Computed values

SrFeC2O6 in P-1; r²SCAN+U; bulk over shear modulus 3.09; longitudinal sound speed 5.90 km/s; transverse sound speed 2.81 km/s; mean sound speed 3.16 km/s; Debye temperature 412 K; minimum lattice thermal conductivity 1.2 W/(m K)
Cu2B2SeS3 in C2; r²SCAN; bulk over shear modulus 1.80; longitudinal sound speed 6.64 km/s; transverse sound speed 3.75 km/s; mean sound speed 4.17 km/s; Debye temperature 507 K; minimum lattice thermal conductivity 1.3 W/(m K)